Calculated properties

a free-standing (100) film of 6 cation layers cut from polar orthorhombic (Pca21) HfO2, polar axis c, 1×2 cell, bare, doped with 2 N for O and 1 O vacancy per 51 Å² cell, dopants in the middle layers | r2SCAN+rVV10 (remark: not checked against measurements; the doped film is only metastable) | mean number of cations bound to N 4 | average bond length d_avg at the N site 2.120 Å | avg. N partial charge (Bader) -1.69 e | shortest distance from O vacancy to N 3.78 Å | smallest nitrogen–nitrogen spacing 2.77 Å | mean change in the vectors of bonds distant from the dopant sites 0.13 Å